First-principles data

Within r2SCAN, TlPdF3 (Pm-3m) is found to have a lattice constant a of 4.273 Å, a density of 7.826 g/cm³, a mean distance to the nearest neighbour of 2.314 Å and a mean distance from Tl to its 12 nearest neighbours of 3.022 Å. In the lab, TlPdF3 (Pm-3m) shows a = 4.3 Å (perovskite) and a density of 7.67 g/cm³ (perovskite, X-ray).

Sr2IrCd (Cm) was studied in PBEsol, where its lattice constant a equals 7.971 Å, its lattice constant b equals 4.590 Å, its lattice constant c equals 7.912 Å, its density equals 5.843 g/cm³, its mean distance to the nearest neighbour equals 2.949 Å and its mean distance from Cd to its 3 nearest neighbours equals 2.654 Å.

Within r2SCAN, the barium platinum arsenide BaPt2As (I-42d) (at 0.5 GPa) is found to have a lattice constant a of 5.214 Å, a lattice constant c of 16.16 Å, a density of 9.108 g/cm³, a mean distance to the nearest neighbour of 2.673 Å, a shortest distance from As to its first shell of neighbours of 2.406 Å and a longest distance from As to its first shell of neighbours of 2.406 Å.

intermetallic W2RuPt (I4/mmm) was studied in r2SCAN, where its lattice constant a equals 3.902 Å, its lattice constant c equals 7.847 Å, its density equals 18.45 g/cm³ and its mean distance to the nearest neighbour equals 2.759 Å.